Task: estimate the transition-state theory on rev-vdW-DF2//r2SCAN+rVV10 result for the reaction HfCl4 → HfCl3* + Cl* at a full inhibitor layer of butyl(dimethylamino)dimethylsilane (bound by SiMe2(nBu)(NMe2) + H* → SiC6H15* + C2H7N; 2.5 per nm²) on a-HfO2 slab with 6.7 surface OH per nm² (1.19 nm² periodic slab, gas held at 10 Pa) (remark: not checked against measurements; from a constrained structure, not a true saddle; in the adsorbed product the ligand only bridges to the surface; one patch of a glass that a learned potential made; other bonds change too; the top may be a constrained point on the way into the layer; the top of the way in, as none of the reaction's own was located; with estimated vibrations).
Answer: log10(net TOF / s⁻¹) at 150 °C, without competing reactions -15.4, log10(net TOF / s⁻¹) at 250 °C, without competing reactions -12.8 and log10(net TOF / s⁻¹) at 350 °C, without competing reactions -11.0

Task: estimate the r2SCAN+rVV10 result for the reaction Si(OH)(OtBu)3 → C12H27O4Si* + H* (by O-H scission; Si(OH)(OtBu)3 = tris(tert-butoxy)(hydroxy)silane) at a full inhibitor layer of aniline (bound by aniline → C6H6N* + ½ H2; 1.9 per nm²), less one molecule per cell, on bare Ru(0001) surface (cell footprint 1.57 nm²) (remark: an unconfirmed saddle).
Answer: Bader partial charge on the reacting O atom in the transition-state structure -1.47 e and Bader partial charge on the reacting H atom in the transition-state structure 0.59 e

Task: estimate the transition-state theory on rev-vdW-DF2//r2SCAN+rVV10 result for the reaction [C8H17S]* + Ru(tmm)(CO)3 → [C8H17S]Ru(tmm)(CO)2* + CO (Ru(tmm)(CO)3 = tricarbonyl(trimethylenemethane)ruthenium) at a full inhibitor layer of 1-octanethiol (bound by OctSH → C8H17S* + ½ H2; 5.6 per nm²) on TiN (100), bare (1.78 nm² periodic slab, gas held at 10 Pa) (remark: not checked against measurements; a structure isn't fully relaxed; from a constrained structure, not a true saddle; the final products' energy is unknown; with estimated vibrations).
Answer: log10(net TOF / s⁻¹) at 150 °C, without competing reactions -141.9, log10(net TOF / s⁻¹) at 250 °C, without competing reactions -115.2 and log10(net TOF / s⁻¹) at 350 °C, without competing reactions -97.1

Q: What does HSE06-D3(BJ)//r2SCAN+rVV10 give for tris(tert-butoxy)(hydroxy)silane adsorbed on a full inhibitor layer of (dimethylamino)trimethylsilane (bound by SiMe3(NMe2) + H* → SiC3H9* + C2H7N; 0.7 per nm²) on methylated a-SiO2 slab modeling SiOCH, bearing 2.8 Si-CH3 groups and 1.4 OH groups per nm² (cell footprint 1.45 nm²) (remark: not checked against measurements; one patch of a glass that a learned potential made; the slab may have a lower form)?
A: The molecular E_ads, negative for exothermic adsorption is -1.00 eV.

Task: estimate the transition-state theory on r2SCAN+rVV10 result for the reaction Ru(dmpd)2 → Ru(dmpd)* + dmpd* (Ru(dmpd)2 = bis(2,4-dimethylpentadienyl)ruthenium) at a full inhibitor layer of butanethiol (bound by BuSH → C4H9S* + ½ H2; 6.1 per nm²), less one molecule per cell, on bare Cu(111) surface (1.48 nm² periodic slab, gas held at 10 Pa) (remark: not checked against measurements; a surface atom is drawn up, over an unknown barrier; from a constrained structure, not a true saddle; its electronic state is in doubt; the final products' energy is unknown; with estimated vibrations).
Answer: log10(net TOF / s⁻¹) at 150 °C, without competing reactions -56.9, log10(net TOF / s⁻¹) at 250 °C, without competing reactions -46.2 and log10(net TOF / s⁻¹) at 350 °C, without competing reactions -38.8

Task: estimate the transition-state theory on rev-vdW-DF2//r2SCAN+rVV10 result for the reaction [C2H6N]* + Hf(MeCp)2Me2 → Me* + [C2H6N]Hf(MeCp)2Me (Hf(MeCp)2Me2 = dimethylbis(methylcyclopentadienyl)hafnium) at a full inhibitor layer of bis(dimethylamino)dimethylsilane (bound by SiMe2(NMe2)2 → SiC4H12N* + C2H6N*; 1.3 per nm²) on bare W(110) surface (1.48 nm² periodic slab, gas held at 10 Pa) (remark: not checked against measurements; from a constrained structure, not a true saddle; the separated products may be too high; with estimated vibrations).
Answer: log10(net TOF / s⁻¹) at 150 °C, without competing reactions -28.4, log10(net TOF / s⁻¹) at 250 °C, without competing reactions -23.6 and log10(net TOF / s⁻¹) at 350 °C, without competing reactions -20.3